First-principles data

- Rb3CuAu2S3 [P21/m]: r2SCAN+rVV10 density 4.87 g/cm³, E_coh 3.43 eV/atom
- CuBe2BS4 [I-4]: DFT (PBE) density 3.17 g/cm³, formation energy with respect to competing phases 38 meV atom⁻¹, E_coh 4.36 eV/atom
- TbCrO4 [I41/a]: r2SCAN+U density 6.44 g/cm³, formation energy with respect to competing phases 10 meV atom⁻¹
- CsNi3Sn5 [P6/mmm]: DFT (r2SCAN) density 6.37 g/cm³, formation energy with respect to competing phases 33 meV atom⁻¹, E_coh 3.65 eV/atom, density of states at the Fermi level 0.62 per eV per atom
- Mn2GeRuO6 [R3]: DFT (r2SCAN) density 5.99 g/cm³, formation energy with respect to competing phases 79 meV atom⁻¹, E_coh 5.05 eV/atom
- LiRuIF5 [P-1]: r2SCAN+rVV10 density 4.34 g/cm³, formation energy with respect to competing phases 50 meV atom⁻¹, E_coh 3.80 eV/atom
- Rb3Ru4P5 [Im-3m]: r2SCAN+rVV10 density 4.85 g/cm³, formation energy with respect to competing phases 99 meV atom⁻¹, E_coh 4.49 eV/atom, density of states at the Fermi level 0.32 per eV per atom
- WMo2Co3P3 [Amm2]: DFT (r2SCAN) density 9.95 g/cm³, formation energy with respect to competing phases 5 meV atom⁻¹, E_coh 5.33 eV/atom, density of states at the Fermi level 0.52 per eV per atom
- Li5Fe2N4 [C2]: DFT (r2SCAN) density 3.26 g/cm³, formation energy with respect to competing phases 87 meV atom⁻¹, E_coh 3.74 eV/atom, density of states at the Fermi level 0.22 per eV per atom
- bismuthinite (bismuth sulphide): DFT (PBE) density 6.41 g/cm³, formation energy with respect to competing phases -72 meV atom⁻¹, E_coh 3.21 eV/atom [observed: density = 6.78 g/cm³ (bismuthinite, natural mineral), cohesive energy = 2.89 eV per atom (heats of formation)]
- CaLuAlO4 [P4/nmm]: DFT (r2SCAN) density 6.58 g/cm³, formation energy with respect to competing phases 33 meV atom⁻¹, E_coh 6.52 eV/atom
- Ni2SnSeS3 [Amm2]: DFT (r2SCAN) density 5.34 g/cm³, formation energy with respect to competing phases 70 meV atom⁻¹, E_coh 3.83 eV/atom